First-principles data

EAM (force field) run on hexagonal close-packed Ni finished: Debye characteristic temperature from elastic data = 445.7 K; vs experiment: Ni (Fm-3m): Debye temperature = 440 K (calorimetric)
LAK run on WZ GaAs finished: stiffness matrix element C33 = 158.0 GPa, stiffness matrix element C44 = 39.29 GPa, νH = 0.211, Vickers hardness predicted by an empirical model = 7.124 GPa, longitudinal acoustic velocity (polycrystalline average) = 5.058 km s⁻¹, transverse elastic wave velocity in the polycrystal = 3.062 km s⁻¹; vs experiment: GaAs (F-43m): Poisson's ratio = 0.24, Knoop hardness = 750 kgf/mm² (50 g load), longitudinal speed of sound = 5.09 km/s (298 K), transverse speed of sound = 3.35 km/s (single crystal, 300 K, piezoelectrically active shear mode)